Simulation summary

bare tungsten(110), reaction Mo(cht)(CO)3 → Mo(cht)(CO)2* + CO* (Mo(cht)(CO)3 = tricarbonyl(cycloheptatriene)molybdenum) at a full inhibitor layer of butanethiol (bound by BuSH → C4H9S* + ½ H2; 6.1 per nm²), surface cell area 1.48 nm² | r2SCAN+rVV10 (remark: not checked against measurements; from a constrained structure, not a true saddle; the inhibitors move aside, over an unknown barrier) | E_TS relative to the separated reactants: 7.56 eV | inhibitor-induced shift in transition-state energy (inhibited minus uninhibited surface, each at its best site): 13.63 eV
bare amorphous HfO2, reaction Ru(tmm)(CO)3 → Ru(tmm)(CO)2* + CO (Ru(tmm)(CO)3 = tricarbonyl(trimethylenemethane)ruthenium) at a full inhibitor layer of butanethiol (bound by BuSH → C4H9S* + H*; 0.8 per nm²), 1.19 nm² cell | r2SCAN+rVV10 (remark: not checked against measurements; from a constrained structure, not a true saddle; one patch of a glass that a learned potential made) | E_TS relative to the separated reactants: 0.85 eV | E_a from the adsorbed state: 2.00 eV | inhibitor-induced shift in transition-state energy (inhibited minus uninhibited surface, each at its best site): 0.71 eV
bare Ru(0001), reaction Ru(tmm)(CO)3 → Ru(tmm)(CO)2* + CO* (Ru(tmm)(CO)3 = tricarbonyl(trimethylenemethane)ruthenium) at a full inhibitor layer of imidazole (bound by imidazole → C3H3N2* + ½ H2; 4.4 per nm²), 1.57 nm² cell | optB88-vdW//r2SCAN+rVV10 (remark: not checked against measurements; a spectator ligand has slipped on or left its metal; the inhibitors move aside, over an unknown barrier) | E_TS relative to the separated reactants: 1.61 eV | E_a from the adsorbed state: 2.39 eV | inhibitor-induced shift in transition-state energy (inhibited minus uninhibited surface, each at its best site): 4.76 eV
methylated a-SiO2 slab modeling SiOCH, bearing 2.8 Si-CH3 groups and 1.4 OH groups per nm², reaction CCTBA → Co2(CO)5(C6H10)* + CO (CCTBA = dicobalt hexacarbonyl tert-butylacetylene) at a full inhibitor layer of (dimethylamino)trimethylsilane (bound by SiMe3(NMe2) + H* → SiC3H9* + C2H7N; 0.7 per nm²), surface cell area 1.45 nm² | optB88-vdW//r2SCAN+rVV10 (remark: not checked against measurements; one patch of a glass that a learned potential made; the slab may have a lower form) | E_TS relative to the separated reactants: 1.17 eV | E_a from the adsorbed state: 2.21 eV | inhibitor-induced shift in transition-state energy (inhibited minus uninhibited surface, each at its best site): 0.70 eV
Si0.5Ge0.5(100) whose mixed Si-Ge dimers bear OH on Si and H on Ge, on alternating sides of the row, reaction O-[C3H9Si]* + MoCl5 → O-MoCl4* + [C3H9Si]Cl at a full inhibitor layer of (dimethylamino)trimethylsilane (bound by SiMe3(NMe2) + H* → SiC3H9* + C2H7N; 3.3 per nm²), less one molecule per cell,, surface cell area 1.22 nm² | rev-vdW-DF2//r2SCAN+rVV10 (remark: not checked against measurements; an electron may have moved between the precursor and the surface; one random arrangement of the alloy) | E_TS relative to the separated reactants: 1.32 eV | E_a from the adsorbed state: 2.32 eV
bare copper(100), reaction Ru(EtCp)2 → C14H17Ru* + H* (by C-H scission; Ru(EtCp)2 = bis(ethylcyclopentadienyl)ruthenium) at a full inhibitor layer of aniline (bound by aniline → C6H6N* + ½ H2; 3.9 per nm²), surface cell area 1.01 nm² | optB88-vdW//r2SCAN+rVV10 (remark: not checked against measurements) | E_TS relative to the separated reactants: 1.88 eV | inhibitor-induced shift in transition-state energy (inhibited minus uninhibited surface, each at its best site): 1.76 eV | energy change of reaction from isolated reactants to adsorbed products: 1.51 eV
bare (100) face of TiN, reaction [C5HF6O2]* + Mo(CO)6 → [C5HF6O2]Mo(CO)5* + CO at a full inhibitor layer of hexafluoroacetylacetone (enol) (bound by Hhfac → C5HO2F6* + ½ H2; 2.8 per nm²), less one molecule per cell,, surface cell area 1.78 nm² | optB88-vdW//r2SCAN+rVV10 (remark: not checked against measurements; from a constrained structure, not a true saddle; its electronic state is in doubt) | E_TS relative to the separated reactants: 2.37 eV | E_a from the adsorbed state: 3.01 eV
amorphous Si2N2O with 1.7 NH2, 3.4 OH and 3.4 NH per nm², reaction O-[C3H9Si]* + Ru(EtCp)2 → O-Ru(EtCp)* + [C3H9Si]EtCp (Ru(EtCp)2 = bis(ethylcyclopentadienyl)ruthenium) at a full inhibitor layer of (dimethylamino)trimethylsilane (bound by SiMe3(NMe2) + H* → SiC3H9* + C2H7N; 2.5 per nm²), 1.18 nm² cell | HSE06-D3(BJ)//r2SCAN+rVV10 (remark: not checked against measurements; from a constrained structure, not a true saddle; its edge-sharing tetrahedra may be unusually reactive; one patch of a glass that a learned potential made; the slab has a lower form) | E_TS relative to the separated reactants: 4.94 eV | E_a from the adsorbed state: 5.64 eV
Mo(110), with half a layer of O in threefold hollows (2×1), reaction MoCl5 → MoCl4* + Cl* at a full inhibitor layer of butanethiol (bound by BuSH → C4H9S* + ½ H2; 5.0 per nm²), 1.82 nm² cell | rev-vdW-DF2//r2SCAN+rVV10 (remark: not checked against measurements; from a constrained structure, not a true saddle) | E_TS relative to the separated reactants: 1.37 eV
amorphous MoO3 with 4.1 OH per nm² (a model of molybdenum's native oxide), carrying the product of O-H* + Ru(EtCp)2 → O-Ru(EtCp)* + EtCpH, reaction Ru(EtCp)* + H2 → RuH* + EtCpH, surface cell area 1.46 nm² | rev-vdW-DF2//r2SCAN+rVV10 (remark: not checked against measurements; from a constrained structure, not a true saddle; one patch of a glass that a learned potential made) | E_TS relative to the separated reactants: -0.07 eV
GaN(0001) fully covered by OH and H2O in a 3:1 ratio, one per top Ga site, reaction O-H* + MoO2Cl2 → O-MoOCl2(OH)*, surface cell area 1.05 nm² | HSE06-D3(BJ)//r2SCAN+rVV10 (remark: r2SCAN+rVV10 missed its lab check on barriers; other bonds change too; the polar slab has an unscreened field; the slab has a lower form) | E_TS relative to the separated reactants: -0.81 eV
a-Si3N4 with 4.3 NH2/nm² and 4.3 NH/nm², reaction [C2H3O2]* + MoCp2H2 → H* + [C2H3O2]MoH(C5H5)2 (MoCp2H2 = bis(cyclopentadienyl)dihydridomolybdenum) at a full inhibitor layer of acetic acid (bound by AcOH + NH2* → C2H3O2* + NH3; 4.3 per nm²), surface cell area 1.16 nm² | optB88-vdW//r2SCAN+rVV10 (remark: not checked against measurements; its edge-sharing tetrahedra may be unusually reactive; one patch of a glass that a learned potential made; the slab has a lower form) | E_TS relative to the separated reactants: 2.12 eV | E_a from the adsorbed state: 3.16 eV | energy change of reaction from isolated reactants to adsorbed products: 0.44 eV | reaction energy including product desorption, relative to the separated reactants: 1.27 eV